crystal & space group & theory & result \\
\hline
RbSF5 & Pnma & r2SCAN & hole eff. mass (c direction) 9.2 m0; hole effective mass along the b axis 13 m0; hole mass along the a-axis 22 m0 \\
C$_8$H$_{12}$N$_6$O$_4$ & P2$_1$/c & r²SCAN+rVV10 & hole band mass in a direction inclined at 11° to [100] 11 m0; hole effective mass along the b axis 16 m0; hole eff. mass (11° from ab-plane normal) 20 m0 \\
Ti(H$_2$PO$_4$)(PO$_4$) & P2$_1$/c & r²SCAN+rVV10 & hole effective mass along the b axis 1.6 m0 \\
Tl2GeTe3O12 & R-3m & r2SCAN & effective mass of holes in the a–b plane 4.3 m0; hole eff. mass (c direction) 2.1 m0 \\
In$_2$SiF$_6$ & P6$_3$mc & r2SCAN & effective mass of holes in the a–b plane 4.5 m0; hole eff. mass (c direction) 2.9 m0 \\
RhOF & Pmmn & r²SCAN+rVV10 & hole effective mass along the b axis 0.16 m0; hole mass along the a-axis 2.6 m0; hole eff. mass (c direction) 3.8 m0 \\
RbKFe2I8 & C2/m & r²SCAN+U+rVV10 & m$_h$* (9° from a*) 1.6 m0; hole effective mass along the b axis 2.5 m0; hole eff. mass (9° from c) 6.5 m0 \\
magnesium manganese oxide Mg$_3$MnO$_4$ & Cmmm & r²SCAN+U & hole mass along the a-axis 1.5 m0; hole eff. mass (c direction) 2.1 m0 \\